First-principles data

ordered RbLiSe₀.₅Te₀.₅ in No. 99 by vdW-DF-cx → calculated band gap 2.33 eV
LuLiTe₂ in No. 164, neutral interstitial H (Hᵢ), periodic cell with 36 atoms by PBEsol → calculated widest gap near the Fermi level 1.006 eV, calculated gap between filled and empty levels 0.000 eV
Co3Pt3Ni in R3m, (11-20) surface, 5.3 Å film by r2SCAN → surface energy 2.06 J/m2
rocksalt ScS in No. 225, Mg substituting for Sc (Mg_Sc), 1 of 16 replaced by AM05 → density of states within about 0.4 eV of the Fermi level 0.497 states/eV per atom
Zr2N2Te in P-3m1 by r2SCAN+SOC → density of states within about 0.4 eV of the Fermi level 0.110 states/eV per atom
CrBaO₄ in No. 141, (110) surface plane, slab thickness = 11.1 Å by HSE12 → ionization potential 8.19 eV
W₂B in No. 140, Sr substituting for W (Sr_W), 1 of 16 replaced by r2SCAN → substitution energy 5.86 eV
PtS2, neutral S vacancy in a sheet, 36-atom cell by PBEsol (remark: doubtful) → ionization potential 5.90 eV